Calculated properties

Ti2VC (space group P63/mmc) by PBEsol+DMFT => largest lasting moment of a d shell in the paramagnet 0.921 μB, largest instantaneous moment of a d shell 2.248 μB, mass enhancement of the quasiparticles 1.529
CsVSe2 (space group #15) by PBEsol+DMFT => largest lasting moment of a d shell in the paramagnet 1.367 μB, largest instantaneous moment of a d shell 2.169 μB, mass enhancement of the quasiparticles 3.163
ZrVSe2Te2 (space group P2/m), on the lattice of ZrHfSe2Te2 by PBEsol+DMFT => largest lasting moment of a d shell in the paramagnet 1.499 μB, largest instantaneous moment of a d shell 2.238 μB, mass enhancement of the quasiparticles 2.470
Ti6N (space group #162) by PBEsol+DMFT => largest lasting moment of a d shell in the paramagnet 0.135 μB, largest instantaneous moment of a d shell 1.635 μB, mass enhancement of the quasiparticles 1.241
YRuGe3 (space group #107) by PBEsol+DMFT => largest lasting moment of a d shell in the paramagnet 0.042 μB, largest instantaneous moment of a d shell 1.427 μB, mass enhancement of the quasiparticles 1.050
MoRu (space group Pmma) by PBEsol+DMFT => largest lasting moment of a d shell in the paramagnet 0.125 μB, largest instantaneous moment of a d shell 1.780 μB, mass enhancement of the quasiparticles 1.152
Mn4Pt3Ni (space group #123), keeping the Mn4Co3Ni lattice by PBEsol+DMFT => largest lasting moment of a d shell in the paramagnet 3.485 μB, largest instantaneous moment of a d shell 3.650 μB
Fe3MnB2 (space group Fmm2) by PBEsol+DMFT => largest lasting moment of a d shell in the paramagnet 1.513 μB, largest instantaneous moment of a d shell 2.431 μB, mass enhancement of the quasiparticles 2.557
LaPdMnGe2 (space group #119), external pressure of 10 GPa by PBEsol+DMFT => largest lasting moment of a d shell in the paramagnet 3.069 μB, largest instantaneous moment of a d shell 3.325 μB
NiAuPb2 (space group P-3m1), -2.4% biaxial strain in the (10-10) plane by PBEsol+DMFT => largest lasting moment of a d shell in the paramagnet 0.098 μB, largest instantaneous moment of a d shell 0.971 μB, mass enhancement of the quasiparticles 1.201
NiInSn (space group #46), keeping the AgInSn lattice by PBEsol+DMFT => largest lasting moment of a d shell in the paramagnet 0.134 μB, largest instantaneous moment of a d shell 1.003 μB, mass enhancement of the quasiparticles 1.365
LaNiPdAs2 (space group #119), (110) in-plane biaxial strain of +1.5% by PBEsol+DMFT => largest lasting moment of a d shell in the paramagnet 0.062 μB, largest instantaneous moment of a d shell 0.974 μB, mass enhancement of the quasiparticles 1.190